Computed values

AgCu2Al2 (space group R3m), Ga substitutional on Al (Ga_{Al}) (next to 3 Ag, 6 Al and 3 Cu), 1 in 14 by vdW-DF-C09 -> DOS within ~0.4 eV of EF 0.315 states/eV per atom
Mo3S4Se2 (space group Cm) by DFT-LDA -> mh* (harmonic average over directions) 0.747 m0
MgAg (space group Pm-3m), (110) surface, 4.6 Å film by revPBE -> electron work function 3.5 eV
ordered In0.5Al0.5P0.5Sb0.5 (space group P3m1), Zn substitutional on Al (Zn_{Al}), 1 in 9 by GGA-PBEsol -> computed energy gap between occupied and unoccupied states 0.000 eV